First-principles data

At the rev-vdW-DF2 level, CH3NH2 adsorbed on Mo/Si-terminated tetragonal MoSi2(110) (remark: this method missed its lab check) shows an adsorption energy (negative if bound) of -1.37 eV and a formation energy (against CH4(g), NH3(g) and H2(g)) of -0.33 eV.